DFT results

When a free-standing (10-10) film of 6 cation layers cut from wurtzite (P63mc) AlN (2×1 cell, with 2 HF taken up on each face per 31 Å² cell) is calculated with r2SCAN+rVV10 (remark: not checked against measurements), the surface stress along the cell's 6.20 Å edge (positive if tensile) is -0.52 N/m, the surface stress perpendicular to the cell's 6.20 Å edge (positive if tensile) is -0.84 N/m and the magnitude of the shear surface stress along the cell's 6.20 Å edge is 0.00 N/m.